{"compound": "SiC", "space_group": "P63mc", "system": "As on Si's site at the Si core of the basal 30° Shockley partial, 4H polytype, Burgers vector 1/3⟨1-100⟩, line along ⟨11-20⟩, glide plane (0001), core structure: glide set, with its core atoms paired along the line, one defect per 12.3 Å of line", "method": "HSE06 on r²SCAN geometries", "remark": "the same calculation in r2SCAN missed its lab check in Si", "binding energy to the dislocation (positive = attractive) at a Fermi level 0.72 eV above the VBM [eV]": 0.76, "binding energy to the dislocation (positive = attractive) at a Fermi level 2.96 eV above the VBM [eV]": 0.76}
{"compound": "GaN", "space_group": "P63mc, No. 186", "system": "Ni replacing Ga at a screw-type threading dislocation with a c-type Burgers vector, Burgers vector b = [0001], ξ ∥ [0001], most stable core structure found, defect spacing of 10.4 Å along the dislocation line", "method": "r2SCAN", "remark": "this method missed its lab check in Si", "segregation energy to the dislocation for charge state 0, sign chosen so that positive means attraction [eV]": 2.51, "segregation energy to the dislocation for charge state -1, sign chosen so that positive means attraction [eV]": 2.01}
{"compound": "Si", "space_group": "Fd-3m, No. 227", "system": "In dopant on the Si lattice site at the Shockley partial with 90° between its line and Burgers vector, Burgers vector 1/6⟨112⟩, line along ⟨110⟩, glide plane (111), core structure: glide set, with the single-period reconstruction, one defect per 15.4 Å of line", "method": "HSE06 on r²SCAN geometries", "remark": "the same calculation in r2SCAN missed its lab check", "binding energy to the dislocation (positive = attractive) at a Fermi level 0.1 eV above the VBM [eV]": 0.84, "binding energy to the dislocation (positive = attractive) at a Fermi level 0.98 eV above the VBM [eV]": 0.74}
{"compound": "GaAs", "space_group": "F-43m", "system": "O on As's site at the As core of the 90° Shockley partial, Burgers vector 1/6⟨112⟩, line along ⟨110⟩, glide plane (111), core structure: glide set, with the double-period reconstruction, one defect per 16.0 Å of line", "method": "r2SCAN", "remark": "this method missed its lab check in Si; includes the potential of a charged line, which depends on the cell", "binding energy to the dislocation (positive = attractive) for a mid-gap Fermi level, charge state -1 at the core and +1 in the bulk [eV]": 2.09, "segregation energy to the dislocation for charge state -1, sign chosen so that positive means attraction [eV]": 2.56}
{"compound": "Ir", "space_group": "Fm-3m, No. 225", "system": "substitutional Pt (Ir site) at the 1/2⟨110⟩ dislocation of 60° character, b = 1/2⟨110⟩, ξ ∥ ⟨110⟩, (111) glide plane, defect repeated periodically every 8.1 Å along the line", "method": "PBEsol", "remark": "the same calculation in r2SCAN missed its lab check in other metals", "defect–dislocation binding energy, positive for attraction [eV]": 0.30}
{"compound": "AlN", "space_group": "P63mc", "system": "interstitial H at the perfect basal screw dislocation, Burgers vector 1/3⟨11-20⟩, line along ⟨11-20⟩, core structure: shuffle set, in the middle of a six-membered ring, one defect per 12.4 Å of line", "method": "dielectric-dependent r²SCAN hybrid on r²SCAN geometries", "remark": "the same calculation in r2SCAN missed its lab check in Si", "segregation energy to the dislocation for charge state +1, sign chosen so that positive means attraction [eV]": 1.25}
{"compound": "Rh", "space_group": "Fm-3m", "system": "Ru on Rh's site at the 1/2⟨110⟩ edge dislocation, Burgers vector 1/2⟨110⟩, line along ⟨112⟩, glide plane (111), one defect per 9.3 Å of line", "method": "r²SCAN on PBEsol geometries", "remark": "this method missed its lab check in other metals; only the best place tried, as it's hardly bound or is repelled", "defect–dislocation binding energy, positive for attraction [eV]": 0.02}
{"compound": "W", "space_group": "Im-3m", "system": "P on W's site at the 1/2⟨111⟩ 71° mixed dislocation, Burgers vector 1/2⟨111⟩, line along ⟨111⟩, glide plane (110), one defect per 8.2 Å of line", "method": "r²SCAN on PBEsol geometries", "remark": "this method missed its lab check", "defect–dislocation binding energy, positive for attraction [eV]": 2.20}
{"compound": "Ru", "space_group": "P63/mmc, No. 194", "system": "Ir_Ru at the prismatic ⟨a⟩ edge dislocation, 1/3⟨11-20⟩(1-100) slip system, line direction ξ = [0001], 1 defect per 8.5 Å of line length", "method": "RPBE on PBEsol geometries", "remark": "the same calculation in r2SCAN missed its lab check in other metals", "defect–dislocation binding energy, positive for attraction [eV]": 0.05}
{"compound": "Cu", "space_group": "Fm-3m, No. 225", "system": "substitutional Ti (Cu site) at the 1/2⟨110⟩ dislocation of 60° character, b = 1/2⟨110⟩, ξ ∥ ⟨110⟩, (111) glide plane, defect repeated periodically every 7.6 Å along the line", "method": "PBEsol", "remark": "the same calculation in r2SCAN missed its lab check", "defect–dislocation binding energy, positive for attraction [eV]": 0.21}
{"compound": "Mo", "space_group": "Im-3m, No. 229", "system": "boron interstitial at an edge dislocation with Burgers vector b = 1/2⟨111⟩, b = 1/2⟨111⟩, ξ ∥ ⟨112⟩, (110) glide plane, defect repeated periodically every 7.7 Å along the line", "method": "PBEsol", "remark": "the same calculation in r2SCAN missed its lab check in other metals", "defect–dislocation binding energy, positive for attraction [eV]": 2.37}